DFT results

HfF4(100), ligand transfer F* + SiCl4 → Cl* + SiFCl3, which hands Cl to a top Hf atom (originally bonded to 6 F; already with 2 Cl in place of as many F), A = 1.52 nm² per surface cell by r²SCAN+rVV10 (remark: other bonds change too) → length of the newly formed Cl-Hf bond in the product 2.37 Å